Computed values

Q: What does HSEsol give for a neutral La interstitial in La2PdSi3 (P6/mmm) (24-atom cell)?
A: The density of states within about 0.4 eV of the Fermi level is 0.324 states/eV per atom.

Task: estimate the r²SCAN+D3(BJ)-ATM result for Si incorporated on the Al sublattice in Ti7Al (#225) (1 in every 4 substituted).
Answer: density of states within about 0.4 eV of the Fermi level 1.341 states/eV per atom

Q: What does DFT (LDA) give for TaVCo (#125)?
A: The density of states within about 0.4 eV of the Fermi level is 1.124 states/eV per atom.

Q: What does DFT-r2SCAN give for a neutral Sb vacancy (10-fold site) in Hf5Sb3 (Fmmm) (32-atom cell)?
A: The density of states within about 0.4 eV of the Fermi level is 0.606 states/eV per atom.

Task: estimate the DFT-HSE06 result for Cu incorporated on the Pt sublattice in WPt4 (#12) (1 in every 24 substituted).
Answer: density of states within about 0.4 eV of the Fermi level 0.536 states/eV per atom

Q: What does r²SCAN+D3(BJ) give for Zr4Sn (#74)?
A: The density of states within about 0.4 eV of the Fermi level is 1.047 states/eV per atom.

Q: What does DFT-r2SCAN give for neutral antisite Ge on the Cu sublattice (4-fold site) in La2Cu3PtGe4 (#115) (30-atom supercell)?
A: The density of states within about 0.4 eV of the Fermi level is 0.349 states/eV per atom.

Q: What does AM05 give for Al substituting for Ga in Sr2RuGa (R3m) (14.3% Al)?
A: The density of states within about 0.4 eV of the Fermi level is 0.693 states/eV per atom.